r²SCAN gives Al8P7As in Pmm2 a directionally averaged hole effective mass (harmonic mean) of 0.354 m_e.